LiCdH₂ in P4/mmm, P = 5 GPa | vdW-DF-cx | DOS near E_F (about ±0.2 eV): 0.163 states/eV per atom | average Fermi velocity: 9.411 10⁵ m/s
ZrTi₂NbN₄ in P2/m | GGA-PBE | DOS near E_F (about ±0.2 eV): 0.416 states/eV per atom